Calculated properties

formula, space group, theory, formation energy [eV atom⁻¹]
CHf2InTi, P4/mmm, DFT (r2SCAN), -0.60
Al3AsGaSb3, Amm2, hybrid DFT (HSE06), -0.31